Calculations on La2Ni2Au (Cmmm) (-2.4% biaxial strain in the (001) plane) with DFT (r2SCAN) yield a near-Fermi-level density of states (DOS, window half-width ≈ 0.2 eV) of 0.768 states/eV per atom, an energy relative to the unstrained structure of 9.441 meV per atom and an average of the two in-plane principal stresses (tension taken as positive) of -3.045 GPa.